Calculated properties

When diffusion of interstitial Ar in ZrSi₂ (Cmcm) (in its equilibrium configuration Ar kicks out a host Si atom and occupies its site) is calculated with RPBE on rescaled r2SCAN geometries (remark: not checked against measurements; the small cell strains the saddle, raising its energy; reaching this path from the most stable site may cost more), the diffusion barrier along [100] without ZPE correction is 0.70 eV and the diffusion barrier along [100] with r2SCAN zero-point correction is 0.69 eV.